We ran DFT-r2SCAN on rhombohedral platinum hexafluoride (PtF6) in R-3 and found that its magnetic moment is 0.29 μB per atom.
When ZnFe2Cr3O8 in R-3m is calculated with DFT-r2SCAN, the magnetic moment is 0.00 μB per atom.